Computed values

Calculations on a (100)-oriented film of BaAl2S4 (barium aluminum sulfide) (about 8 Å thick, orientation given in the ordered crystal's axes, with tellurium in place of the outermost sulfur) with TASK yield an IP of 6.19 eV.
With r²SCAN, we obtain for the (010) surface of Sr2LuBiO6 (space group P21/c) (8.9 Å film) an IP of 5.76 eV.
Calculations on SrScCuTe3(110) surface (space group Cmcm) (12.1-Å-thick slab) with HSE yield an IP of 4.91 eV.
With HSE12, we obtain for MgZn2O3(11-20) surface (space group P-3m1) (9.0-Å-thick slab) an IP of 6.11 eV.